Simulation summary

[r²SCAN] perovskite-type Mn4C, uniaxial strain ε = +2.4% along [001] (remark: doubtful): E_strained − E_unstrained = 0.461 meV per atom, σ (uniaxial, tension positive) = 0.361 GPa
[rev-vdW-DF2] Ga3AlTe3Se in Cm, (001)-plane biaxial strain: -1%: E_strained − E_unstrained = 1.835 meV per atom, average of the two in-plane principal stresses (tension taken as positive) = -0.937 GPa
[r²SCAN] ordered HgSe0.125Te0.875 in Pmm2, (001)-plane biaxial strain: +1.2%: E_strained − E_unstrained = 0.934 meV per atom, average of the two in-plane principal stresses (tension taken as positive) = 0.386 GPa
[r²SCAN] LaSO in Cmce, (010)-plane biaxial strain: -1.2%: E_strained − E_unstrained = 3.102 meV per atom, average of the two in-plane principal stresses (tension taken as positive) = -2.089 GPa
[CHGNet 0.3.0+D3(BJ) (machine-learned potential)] xenon in Im-3m, under +1.2% shear between [001] and [110]: E_strained − E_unstrained = 0.015 meV per atom, shear stress τ = 0.023 GPa
[PET-MAD-S 1.6 (machine-learned potential)] ordered Si2.5Ge0.5C2 in Imm2, uniaxial strain ε = +1% along [100]: E_strained − E_unstrained = 1.050 meV per atom, σ (uniaxial, tension positive) = 2.868 GPa
[r²SCAN] Ge3Sn3Si2 in Cm, +1% biaxial strain in the (001) plane: E_strained − E_unstrained = 1.660 meV per atom, average of the two in-plane principal stresses (tension taken as positive) = 1.093 GPa
[PBEsol] scandium(III) oxide in Pbca, +3.6% (100) biaxial strain, out-of-plane dimension fixed: E_strained − E_unstrained = 34.31 meV per atom, average of the two in-plane principal stresses (tension taken as positive) = 12.38 GPa